crystal; case; method; remark; result
hydroxylated α-Al2O3(1-102), with 4.1 terminal OH and 4.1 bridging OH per nm²; etch step *Al + *OH + HF(g) + NH3(g) → *Al-F + H2O(g) + NH3(g) (HF turning OH into H2O, with NH3 as the proton's relay), 1.22 nm² cell; r2SCAN+rVV10; "the saddle covers only a later part of the step; charges from the smooth valence density"; "Bader charge of the reacting O atom at the transition state -1.38 e; Bader charge of the reacting F atom at the transition state -0.86 e; Bader charge of the reacting N atom at the transition state -1.29 e"
hafnon (HfSiO4); La–vacancy defect pair (La(Hf)–V(O)), charge 0, spin 1/2, about Cs symmetry, nucleus: O with 1 Si at 1.64 Å and 2 Hf at 2.11 to 2.32 Å, 3.29 Å from the atom with the most spin, mean of 2 alike; r2SCAN on HSE06 geometries; "this charge is never the stable one; the sign means little, as η is near 1"; quadrupole coupling eQVzz/h of ¹⁷O -2.83 MHz